Computed values

Crystal; Symmetry; System; Method; Remark; Result
vanadium aluminium carbide; #194; Cu diffusion by exchange with a vacancy, occupying the Al lattice site, associated with a missing Al atom; HSE06 on r2SCAN geometries; "not checked against measurements; a hybrid on so coarse a k-mesh is unreliable in a metal; activation energies built on it missed their lab check"; migration barrier (within the (001) plane) 0.82 eV
gas-phase dissociative electron attachment e⁻ + CrO2HEt → Cr(O)HEt⁻ + O; -; -; r2SCAN-D4//ωB97X-D3(BJ); "not checked against measurements; the double hybrid and the other functionals disagree"; thermochemical threshold energy at 0 K 4.27 eV
one Cd atom on free-standing pristine monolayer InSe; -; where it lands; r2SCAN+rVV10; this method missed its lab check; distance from the sheet's mid-plane 5.27 Å
aqueous-phase [Sn(NH3)(OH)(H2O)3]+; -; roughly square pyramidal, singlet; B3LYP-D4/C-PCM with no outer waters; -; highest harmonic wavenumber 3842 cm-1
am-SiO2 with a surface OH concentration of 4.1 per nm²; -; adsorbed product of the step O-SiMe2(NMe2)* + H2O → O-SiMe2(OH)* + HNMe2 (earlier: SiMe2(NMe2)2 binds at O-H and loses NMe2 as HNMe2), adsorbate coverage of 0.69 per nm²; r2SCAN on r2SCAN+rVV10 geometries; "one small patch, and a learned potential made the glass; the surface is metastable, as it has a lower form; the product may have lower forms"; shift of the vacuum level by the adsorbate (relative to the adsorbate-free surface) 0.03 eV
ruthenium monoaluminide; #221; step running parallel to [011] on Al-terminated (100) terraces, from the stepped (2 -1 1) surface with 4.2 Å wide terraces, stoichiometric unreconstructed steps one layer high, edge termination most favoured by PBEsol at the middle of the chemical potential range, with 6-coordinate Al as its most undercoordinated atom; PBEsol; -; "lowering of the step energy by relaxation (per period) -179 meV; number of missing neighbours per period (within 3.09 Å, beyond the terraces') 6; step period 4.21 Å; step height 2.98 Å"
a-InGaZnO4 (low density, 5.24 g/cc); -; "In atom (bonded to 6 O; 3.54 Å from the defect) at an O vacancy (charge +2; the missing O was bonded to 1 In, 1 Ga and 1 Zn; nearest metals In at 2.2 Å, Zn at 2.2 Å, Ga at 2.8 Å, Zn at 3.1 Å and In at 3.5 Å)"; HSE06 on r2SCAN geometries; "such values missed their lab check, which had only other elements; a learned potential made the glass; includes a lasting rearrangement of the glass"; quadrupole coupling C_Q of ¹¹⁵In 160 MHz
amorphous hydrogenated silicon nitride (SiN:H) with 20 atomic percent hydrogen (simulation cell Si44N62H26); -; one triplet O2 molecule, one cell's bottleneck, 7 Si/7 N ring, center 1.92 Å from nearest undisplaced glass atom, min. contact O–H 2.18 Å; r2SCAN+rVV10; "not checked against measurements; the glass is a bond-switching model; the search can miss sites where the gas takes an electron or reacts; for the intact gas, which may also react with the glass; the gas is partly an ion, which semilocal DFT favours"; "barrier to permeation (highest point of the easiest path through the glass, relative to the free gas) 2.17 eV; barrier to diffusion (highest point of the easiest path through the glass, relative to the lowest site) 2.02 eV; zero-point correction to the barrier to permeation 0.05 eV"
fully passivated Si(100)-2×1 with one OH on each dimer atom along one side of the row and one H on each along the other; -; gain peak (mostly the O-H stretch of OH bonded to Hf and Si) in the infrared difference spectrum (after less before, reacting groups only, field normal to the surface, 20 cm-1 line width) of the step O-H* + HfCl4 → O-HfCl3* + HCl, supercell cross-section 1.2 nm²; r2SCAN+rVV10; "not checked against measurements; this method's intensities are noisy on Si and Ge, and weak ones by twofold or more; the product may have lower forms"; infrared intensity gained (per cell, as that of one line of the same height) 28 km/mol
Ni in place of one Co atom 3.8 Å below the Co/Si-terminated CoSi2(110) surface; -; -; rev-vdW-DF2; -; "height of Ni above the clean surface's top atoms -3.77 Å; displacement of Ni from the lattice site 0.02 Å; distance from Ni to the nearest Si 2.34 Å; Bader charge of Ni -1.03 e; largest displacement of a host atom 0.05 Å"
TiO2 with an amorphous structure; -; reaction Ti-O + NH3 → Ti-NH2 + H-O of one molecule with one Ti-O bond, breaking one 1.92 Å bond, chosen for its low saddle-point energy, between an attacked Ti with 5 O ligands and a leaving O linking 3 Ti at 105° and 114° to the bond; PBE0-D3(BJ) on r2SCAN+rVV10 geometries; "barely checked against measurements; a learned potential made the glass; other bonds change too; probably about 0.2 eV too low, to judge by coupled cluster on molecules; the search is unsure in glasses with a metal; includes the molecule's move from another atom, where it may react more easily; the attacked bond doesn't fully break"; activation barrier (from the molecule's lowest state beside the bond) 1.12 eV
amorphous Si3N4 with surface densities of 4.3 NH2 and 4.3 NH per nm²; -; "reaction C4H7O2* + H2 → nPrCOOH + H* at a full inhibitor layer of butanoic acid (bound by nPrCOOH + NH2* → C4H7O2* + NH3; 4.3 per nm²), simulation cell cross-section 1.16 nm²"; rev-vdW-DF2//r2SCAN+rVV10; "r2SCAN+rVV10 missed its lab check on layers' densities and losses; its edge-sharing tetrahedra may be unusually reactive; one patch of a glass that a learned potential made; the slab has a lower form"; "activation barrier (from the adsorbed state) 1.83 eV; transition-state energy (relative to the separated reactants) 1.72 eV; reaction energy (from the separated reactants to the adsorbed products) 0.33 eV; reaction energy (from the separated reactants to the separated products) 1.07 eV; desorption energy of the gaseous product 0.74 eV"
Pt5SiSb; #123; relaxed using the r2SCAN functional; HSE06 + Boltzmann transport with a constant relaxation time; the same calculation in r2SCAN missed its lab check on Hall coefficients for a constant mean free path; "ordinary weak-field Hall coefficient at 295 K (negative if electron-like) (field along a) -1.04 ×10⁻¹⁰ m³/C; ordinary weak-field Hall coefficient at 295 K (negative if electron-like) (field along c) 1.11 ×10⁻¹⁰ m³/C; ordinary weak-field Hall coefficient at 295 K (negative if electron-like) (averaged over directions) -0.325 ×10⁻¹⁰ m³/C"
the reaction CCHCHC(CH)CHC* → CCHCHC(C)CHC* + H* on Ru(0001); -; -; rev-vdW-DF2; this method missed its lab check; activation barrier from the adsorbed reactant 0.34 eV
zinc-blende gallium monoarsenide; -; Sn-on-Ga substitution next to a Ga vacancy, charge -2, atom: As with 2 Ga at 2.45 Å and 1 Sn at 2.59 Å, 2.1 Å from the defect; PBEsol ΔSCF on r2SCAN geometries; "such values missed their lab check; one k-point can split like atoms by about 0.3 eV"; core-level As 3d binding-energy shift (relative to the perfect crystal) -0.65 eV
bond scission of adsorbed CH2CH that gives C2H2* and H* on cobalt (0001); -; -; rev-vdW-DF2; this method missed its lab check; activation barrier from the adsorbed reactant 0.17 eV
P42/nmc ZrO2 containing 12.5 cation% Al, 6.25 cation% Si and compensating vacancies on 3.12% of O sites; -; fully relaxed Zr26Al4Si2O62 supercell, one special quasi-random structure; r2SCAN+rVV10; not checked against measurements; mean optical permittivity 4.73
thermal ALD of NiSi on Ni/Si-terminated NiSi(111) from NiCp2, then SiH2Cl2; -; doses: 10 Pa for 2 s then 100 Pa for 10 s, with 5 s purges; a mean-field microkinetic model on r2SCAN+rVV10//rev-vdW-DF2 (worse than guessing on published processes); "this model missed its lab check; the model has no sink for the precursor's carbon, so any that stays limits growth; some by-products' volatility is assumed; no growth of NiSi, with solid C favoured; that may be false, as this functional puts deposition too far uphill; not yet steady"; "net Ni growth per cycle (400 °C) 0.00 atoms/nm²; net Si growth per cycle (400 °C) 0.027 atoms/nm²"
reaction MoOCl4(g) + 3 H2(g) → Mo(s) + 4 HCl(g) + H2O(g); -; -; r2SCAN+rVV10//rev-vdW-DF2; this method missed its lab check, putting depositions too far uphill; "electronic reaction energy 0.69 eV; reaction free energy with each gas at 1 bar (200 °C) 0.04 eV; reaction free energy with each gas at 1 bar (300 °C) -0.13 eV; reaction free energy with each gas at 1 bar (400 °C) -0.30 eV"
Al adatom on the Al termination of P21/m-AuAl(001); -; ideal truncation of the bulk, most favorable termination, lattice angle β = 92°; r2SCAN; "not checked against measurements; its lowest form is Al on Au's site plus Au adatom; may include the magnetism of the slab's underside; this ideal face wouldn't be stable in equilibrium"; "Vineyard attempt frequency (across [010]) 3.2 THz; magnitude of the saddle's imaginary frequency (across [010]) 2.4 THz"
rupture of the Si–N bond of Si(OH)3-NHSiH3 (a molecular model of silicon nitride) by the HF2⁻ anion together with the NH4⁺ cation in water; -; 1 M pre-complexed etchant, +3 explicit H2O, associative route, alternative to the lowest route found; r2SCAN-D4/SMD//B3LYP-D4; "this method missed its lab check; ωB97M-V's Si-N barriers are far below those from measured etch rates"; Gibbs energy barrier at 25 °C (largest rise from the reactants or any minimum reached first) 49.6 kJ/mol
H-free amorphous silicon oxycarbide with 9 at.% C (Si42C10O64 model); -; one He atom, at the bottleneck of one simulation cell, within a ring of 12 Si, 1 C and 11 O, centered 2.86 Å from the nearest atom of the unperturbed glass, shortest contact He···O 2.87 Å; r2SCAN on r2SCAN+rVV10 geometries; "not checked against measurements; the glass is a bond-switching model; the top is approximate, as no saddle converged"; "barrier to permeation (highest point of the easiest path through the glass, relative to the free gas) 0.02 eV; barrier to diffusion (highest point of the easiest path through the glass, relative to the lowest site) 0.01 eV"
an extra In atom in amorphous SiBCN with 8% H; -; mean over cells' lowest sites; PBEsol on r2SCAN geometries; "not checked against measurements; the glass is a bond-switching model; the guest binds to a flaw of the glass in some cells; this method may prefer other sites; a charge between them is left out, as it didn't stay on the guest"; transition level above valence band (+3/+1) 0.14 eV
amorphous In-Ga-Zn-O (In:Ga:Zn = 1:3:2); -; Zn atom (bonded to 4 O at 1.90 to 2.04 Å), melt-quench model no. 7, without defects; r2SCAN; "such values missed their lab check; a learned potential made the glass"; "quadrupole coupling C_Q of ⁶⁷Zn 23.6 MHz; field-gradient asymmetry η 0.66"
HfO2; P21/c; baddeleyite structure, axes a < b < c, β = 100°, in uniaxial strain normal to (100), lateral lattice held; r2SCAN; -; "stiffness of the softest long-wavelength acoustic wave (at 6% tensile strain) 59.8 GPa; stiffness of the softest long-wavelength acoustic wave (at 9% tensile strain) 46.6 GPa"
amorphous In-Ga oxide (In:Ga = 2:1); -; "Ga atom (bonded to 5 O; to 4 O without the defect; 2.61 Å from the defect) at interstitial H (charge +1; as a hydroxyl; nearest metals Ga at 2.5 Å, Ga at 2.6 Å, In at 2.7 Å, In at 2.8 Å and In at 2.9 Å)"; r2SCAN; "not checked against measurements; a learned potential made the glass; without the cell's charged background, about 0.2 eV higher per unit of positive charge; with the core hole its sign may differ"; "initial-state Ga 1s binding-energy shift (relative to its element's mean in the defect-free film) 0.23 eV; initial-state Ga 1s binding-energy shift (relative to the same atom without the defect) 0.14 eV"
the gas-phase abstraction CoCl2 + H → CoCl + HCl; -; -; ωB97X-D3(BJ); -; "reaction entropy at 298 K and 1 bar 30.6 J/(mol K); zero-point contribution to the reaction enthalpy 14.2 kJ/mol"
gaseous Ir(PF3)2⁻; -; singlet, anion of: bis(trifluorophosphine)iridium; ωB97X-D3(BJ); -; zero-point energy 0.547 eV
the gas-phase dissociation Ta(NtBu)(NH2)⁻ → Ta(NtBu) + NH2⁻; -; -; ωB97M-V//ωB97X-D3(BJ); not checked against measurements; dissociation energy at 0 K 4.22 eV
tetragonal (P42/nmc) HfO2 with Al on 6.25% of the cation sites and compensating vacancies on 1.56% of the O sites; -; clamped to the polar phase's (111) plane at -2% biaxial strain, in its own lowest orientation, one quasi-random Hf30Al2O63 cell; r2SCAN+rVV10; "this method missed its lab check; the tetragonal cell is distorted, and is tetragonal only on average"; "mean static permittivity (at fixed strain) 24.9; static permittivity normal to the film (at fixed strain, with its fourfold axis at about 55° to the film's normal) 26.4; lowest principal static permittivity (at fixed strain) 18.8; middle principal static permittivity (at fixed strain) 25.6; highest principal static permittivity (at fixed strain) 30.3"
wurtzite aluminium nitride; -; H-on-N substitution, charge state +2, free-carrier scattering neglected, defect concentration 1 × 10²⁰ cm⁻³, directionally averaged; r2SCAN + T-matrix and Boltzmann transport; "this method missed its lab check on dopants that give free carriers; the defect's scattering is probably a little low"; "lattice thermal conductivity at 300 K (free paths limited by boundaries to 20 nm) 27.2 W/(m K); lattice thermal conductivity at 300 K (free paths limited by boundaries to 100 nm) 54.4 W/(m K); lattice thermal conductivity at 300 K (free paths limited by boundaries to 1000 nm) 95.3 W/(m K)"
wurtzite Al0.67Sc0.33N with B on 8.33% of the cation sites; -; (0001) film at +1% biaxial strain, one quasi-random Al28Sc16B4N48 cell; PBEsol; not checked against measurements; "static permittivity perpendicular to c (at fixed strain) 10.84; static permittivity along c (at fixed strain) 19.05"